Calculated properties

* non-crystalline SiO2 with 4.1 F atoms per square nanometre, etch step (*O)SiF3 + CF3(g) → *OCF3 + SiF3(g) (CF3• breaking the last Si-O back bond, from the O side; once the site has reacted with 1 HF), starting geometry around one Si atom: Si-F bonds of 1.56, 1.56 and 1.57 Å, Si-O bond of 1.60 Å, in a cell of 1.45 nm²: transition-state theory on rev-vdW-DF2//r2SCAN+rVV10 (remark: r2SCAN+rVV10 missed its lab check on barriers; one patch of a glass that a learned potential made; one site of one small amorphous model; semilocal DFT tends to lower or remove radicals' barriers; the surface is metastable, as it has a lower form) common logarithm of the reaction frequency per free site in s⁻¹ at 25 °C, gas supplied at 1 Torr -33.0, common logarithm of the reaction frequency per free site in s⁻¹ at 250 °C, gas supplied at 1 Torr -18.2, common logarithm of the reaction frequency per free site in s⁻¹ at 600 °C, gas supplied at 1 Torr -10.1